Simulation summary

Compound  Symmetry  Method  Result
Bi2Sb2S3Se3  R3m, rhombohedral  rVV10  average volume per atom 27.5 Å³ per atom
SnIrNiTi  I-4m2, tetragonal  AM05  net spin moment 0.21 μB/atom